| formula | case | functional | remark | result |
|---|---|---|---|---|
| amorphous HfO2 with 6.7 OH per nm², carrying the product of Ru(dmbd)(CO)3 → Ru(dmbd)(CO)2* + CO | reaction Ru(dmbd)(CO)2* + H2 → Ru(dmbd)(CO)(H2)* + CO, 1.19 nm² cell | optB88-vdW//r2SCAN+rVV10 | not checked against measurements; one patch of a glass that a learned potential made; the ligand could probably leave far faster unaided; the precursor's own reaction is doubtful | transition-state energy relative to the adsorbed state 1.77 eV; apparent activation energy relative to the separated reactants 1.64 eV |
| bare TiN(100) | reaction [C6H6N]* + LaCp3 → C5H5* + [C6H6N]La(C5H5)2 (LaCp3 = tris(cyclopentadienyl)lanthanum) at a full inhibitor layer of aniline (bound by aniline → C6H6N* + ½ H2; 4.5 per nm²), 1.78 nm² cell, gas at 10 Pa | transition-state theory on optB88-vdW//r2SCAN+rVV10 | not checked against measurements; an inhibitor lifts off the surface, over an unknown barrier; from a constrained structure, not a true saddle; its electronic state is in doubt; the final products' energy is unknown; with estimated vibrations | log₁₀ of the net reaction rate per surface site (s⁻¹) at 150 °C, side reactions ignored -25.2; log₁₀ of the net reaction rate per surface site (s⁻¹) at 250 °C, side reactions ignored -20.6; log₁₀ of the net reaction rate per surface site (s⁻¹) at 350 °C, side reactions ignored -17.4 |
| methyl-terminated amorphous SiO₂ with residual OH (2.8 Si-CH₃ and 1.4 OH per nm²), a model of SiOCH | reaction C2H3O2* + N2H4 → AcOH + NHNH2* at a full inhibitor layer of acetic acid (bound by AcOH + OH* → C2H3O2* + H2O; 0.7 per nm²), 1.45 nm² cell | r2SCAN+rVV10 | one patch of a glass that a learned potential made; the slab may have a lower form | H–O separation at the saddle point for the bond that forms 1.19 Å; N–Si separation at the saddle point for the bond that forms 1.82 Å; N–H separation at the saddle point for the bond that breaks 1.30 Å; O–Si separation at the saddle point for the bond that breaks 3.33 Å; lower bound on ν_imag of the transition state 542 cm⁻¹; zero-point energy correction to the transition-state energy relative to the separated reactants -0.03 eV |
| bare W(110) surface | tetrakis(dimethylamido)molybdenum adsorbed on a full inhibitor layer of aniline (bound by aniline → C6H6N* + ½ H2; 2.7 per nm²), less one molecule per cell,, 1.48 nm² cell, gas at 10 Pa | transition-state theory on r2SCAN+rVV10 | not checked against measurements; its electronic state is in doubt; with estimated vibrations | log₁₀ of the equilibrium fractional surface coverage of the undissociated molecule at 250 °C, reactions excluded -6.5 |